| Compound | System | Method | Remark | Result |
|---|---|---|---|---|
| a-Al$_{2}$O$_{3}$ slab with 7.2 surface OH per nm² | WCl5 adsorbed on a full inhibitor layer of acetic acid (bound by AcOH + OH* → C2H3O2* + H2O; 5.4 per nm²), less one molecule per cell,, 1.11 nm² cell, gas at 10 Pa | transition-state theory on HSE06-D3(BJ)//r2SCAN+rVV10 | not checked against measurements; one patch of a glass that a learned potential made; the reference layer relaxed to a lower form; the slab has a lower form; with estimated vibrations | log10(θ) at adsorption-desorption equilibrium for the intact molecule, 400 °C, reactions ignored -2.3 |
| an adlayer of NH2 on Si-terminated ZrSi2(021) (axes c < a < b) | 0.92 nm² cell | optB88-vdW//rev-vdW-DF2 | not checked against measurements | E$_{f}$ per adsorbate at 1.1 nm⁻² (average, referenced to NH$_{3}$(g) and H$_{2}$(g)) -1.49 eV; E$_{f}$ per adsorbate at 4.4 nm⁻² (average, referenced to NH$_{3}$(g) and H$_{2}$(g)) -1.04 eV; E$_{f}$ per adsorbate at 6.6 nm⁻² (average, referenced to NH$_{3}$(g) and H$_{2}$(g)) -0.85 eV |